Calculated properties

## orthorhombic Be₃AlPSe₃ (Pmc2₁)
DFT-HSE06 results
magnetic moment per atom: 0.00 μB/atom

## cubic ReRu₃Si₄ (Im3̄m)
DFT-r2SCAN results
magnetic moment per atom: 0.00 μB/atom

## tetragonal NbGe₂ (I4/mmm)
DFT-r2SCAN results
formation energy from the elements: -0.24 eV/atom
experimental value: NbGe2 (hexagonal, P6222): formation enthalpy -87.1 kJ/mol (298 K, derived from disproportionation temperature and thermodynamic data)

## tetragonal NaLiCuAsS₄ (I4̄)
r2SCAN+rVV10 results
bulk modulus: 42 GPa

## orthorhombic RbAg₂TaTe₄ (Pna2₁)
DFT-r2SCAN results
magnetic moment per atom: 0.00 μB/atom

## tetragonal Ir₃ZnGa₄ (P4̄n2)
r2SCAN, with independent particles results
extinction coefficient κ of the film at a wavelength of 365 nm: 2.63
film refractive index at 365 nm: 3.08

## tetragonal Cu₂InAlSe₄ (I4̄)
DFT-r2SCAN results
formation energy from the elements: -0.65 eV/atom

## tetragonal Sr₇LaV₄O₁₆ (P4mm)
DFT-r2SCAN results
ρ: 5.46 g/cm3
energy relative to competing phases: -6 meV atom⁻¹
cohesive energy per atom: 5.98 eV/atom
N(E_F): 0.10 per eV per atom